Computed values

SrSnTeO6 (space group P312), (0001) surface, ending in half a plane of Sr over 3 O by r²SCAN → filled surface states above valence top 0.24 eV, tensile surface stress averaged over directions -1.1 N/m
witherite (BaCO<sub>3</sub>) (space group Pnma, #62), (001)-oriented surface, top layer Ba, then O by r²SCAN → filled surface states above valence top 0.23 eV, tensile surface stress averaged over directions 0.3 N/m
hexagonal Laves phase HfAl<sub>2</sub> by r²SCAN → formation energy -0.51 eV/atom
alpha-quartz-type AlPO<sub>4</sub>, substitutional Cl impurity at the O site (Cl<sub>O</sub>), direct coordinates 0.16 0.74 0.78, Wyckoff symbol 6c by HSE → transition level above valence band (+1/-1) 5.09 eV, transition level below conduction band (+1/-1) 2.62 eV
Mg(NH3)2Cl2 (space group C2/m), Li on Mg's site, in equilibrium with the phases into which the crystal would decompose by r2SCAN+rVV10 with HSE06 band edges (remark: The perfect crystal gains by a distortion that a defect or a carrier set off in another calculation, so it is probably unstable at 0 K, and these numbers are for the undistorted form) → formation energy with Fermi level at valence band top (charge +1) 3.88 eV, formation energy with Fermi level at valence band top (charge 0) 3.37 eV, formation energy with Fermi level at valence band top (charge -1) 4.46 eV
Sr<sub>3</sub>Sc<sub>2</sub>O<sub>6</sub> (space group I4/mmm, #139), missing Sr atom (V<sub>Sr</sub>), 4e Wyckoff site, (x, y, z) = (0, 0, 0.18) by r2SCAN with HSE06 band edges (remark: further charges may be stable) → transition level above valence band (-1/-2) 0.81 eV, transition level below conduction band (-1/-2) 3.24 eV
Cu<sub>4</sub>P<sub>3</sub>Se<sub>4</sub> (space group P-1, #2), (011)-oriented surface, top layer Se, then Cu by r²SCAN → surface energy 0.11 J/m2
2H-MoS2 (space group P63/mmc), O on S's site next to Re on Mo's site by HSE (remark: shallow levels aren't counted) → highest stable charge 1 e, lowest stable charge 0 e
V6Ni16Si7 (space group Fm-3m), (110) surface, ending in V2Ni8Si3 over 2 Ni by r²SCAN → work function 4.71 eV
lanarkite-type Pb<sub>2</sub>MoO<sub>5</sub>, (100)-oriented surface, top layer O, then Mo, from the bulk band edges by HSE → electron affinity 4.19 eV
olivine-type Li<sub>2</sub>ZnBr<sub>4</sub>, neutral missing Li atom (V<sub>Li</sub>), Li-rich growth conditions, 4c site at fractional coordinates (0.23, 0.25, 0.5) by r²SCAN → unrelaxed formation energy 4.65 eV
NiPdF<sub>6</sub> (space group R-3, #148), neutral missing Ni atom (V<sub>Ni</sub>), Ni-rich conditions by r2SCAN+U → formation energy 7.83 eV
monoclinic ZrO<sub>2</sub> (space group P2<sub>1</sub>/c, #14), substitutional Sc impurity at the Zr site paired with H in an interstitial position (Sc<sub>Zr</sub>–H<sub>i</sub>) by HSE → transition level above valence band (+1/0) 0.39 eV, transition level below conduction band (+1/0) 4.82 eV, transition level above valence band (0/-2) 4.27 eV, transition level below conduction band (0/-2) 0.94 eV
Hf<sub>3</sub>Nb<sub>2</sub>Ga<sub>3</sub> (space group P6<sub>3</sub>/mcm, #193), (10-11)-oriented surface, top layer half a layer of Hf, then Ga by r²SCAN → outer atoms move out from slab middle (Hf) -0.30 Å
Zn<sub>2</sub>Ti<sub>3</sub>O<sub>8</sub> (space group C2/m, #12), (110)-oriented surface, top layer O, then O and Zn, from the bulk band edges by r²SCAN → electron affinity 4.23 eV
SnGe<sub>3</sub> (space group P-4m2, #115), dilute substitutional B impurity at the Ge site (B<sub>Ge</sub>) by r²SCAN (remark: with a chemical potential of 0.0 eV for the replaced atom) → heat of solution from its element 1.10 eV